Simulation summary

- a free-standing (100) film of 8 cation layers cut from tetragonal (P42/nmc) ZrO2, indexed on a 3.6 × 3.6 × 5.2 Å cell, with 1 × (O replaced by 2 F) on each face per 37 Å² cell: r2SCAN+rVV10 (remark: not checked against measurements; it may have no barrier to the lower form; only metastable) E_surf (mean of both faces, relative to the crystal and free HF and H2O at 0 K) 0.53 J m-2, E − E_ref (ref.: bulk monoclinic P21/c with isolated HF and H2O at 0 K) 215.6 meV per cation, excess energy over the most stable geometry identified for the same slab 2 meV per cation, absolute electrostatic potential energy difference between the vacuum regions on either side of the slab 0.00 eV
- freestanding Hf0.5Zr0.5O2 membrane with (111) faces and 2 cation layers, derived from the monoclinic P21/c polymorph, hafnium and zirconium occupying alternate planes, 4 H2O added to each face of the 49 Å² cell: PBEsol on r2SCAN+rVV10 geometries (remark: the same calculation in r2SCAN+rVV10 missed its lab check) E_surf (mean of both faces, relative to the crystal and free H2O at 0 K) -0.24 J m-2, energy of adsorption on the initially bare film, per H2O (negative when energetically favoured) -1.187 eV